According to r2SCAN+rVV10, the reaction Ge-Ge + HF → Ge-F + H-Ge of one molecule with one Ge-Ge bond in amorphous GeSe (at one 2.5 Å bond picked as typical, with the attacked Ge bonded to 2 Se and 2 Ge, and the leaving Ge to 2 Se and 2 Ge at angles of 92°, 99° and 144° to the bond) (remark: not checked against measurements; a learned potential made the glass) has an E(pre-reaction complex) − E(empty glass) − E(free molecule) of -0.50 eV.